{"formula": "Ba2AgSi", "sg": "R3m", "case": "(11-20) surface, 9.1 Å film", "xc": "BEEF-vdW", "remark": "doubtful: it includes the strain energy of another functional's geometry", "γ_surf [J/m^2]": 0.50}
{"formula": "Hf2Ta2C3", "sg": "No. 12", "xc": "r2SCAN+SOC", "mean atomic volume [Å^3/atom]": 13.3}
{"formula": "MgCd2Te3", "sg": "No. 36", "xc": "HSE06", "unit-cell edge length a [Å]": 4.621, "length of lattice vector b [Å]": 23.96, "cell length c [Å]": 7.550, "density [g/cm^3]": 5.022, "average nearest-neighbor distance [Å]": 2.813, "shortest interatomic contact [Å]": 2.797}
{"formula": "Pd2Si", "sg": "No. 129", "case": "Al at the Si position, 1 in 8", "xc": "LAK", "remark": "doubtful: it includes the strain energy of another functional's geometry", "substitution energy [eV]": -0.55}
{"formula": "ScNi2P2", "sg": "P-3m1", "case": "neutral P interstitial, 30-atom cell, from the pure elements", "xc": "PBEsol", "formation energy E_f [eV]": 1.26}
{"formula": "TiV4Mo", "sg": "No. 65", "xc": "r2SCAN", "calculated band gap [eV]": 0.00}
{"formula": "NbMo4SSe9", "case": "neutral Nb antisite on the Mo site (next to 6 Se) in a sheet, 30-atom cell", "xc": "PBEsol", "remark": "doubtful", "work function φ [eV]": 5.50}
{"formula": "La8AuZn2", "sg": "No. 2", "xc": "PBEsol", "near-Fermi-level density of states (DOS, window half-width ≈ 0.4 eV) [states/eV per atom]": 1.133}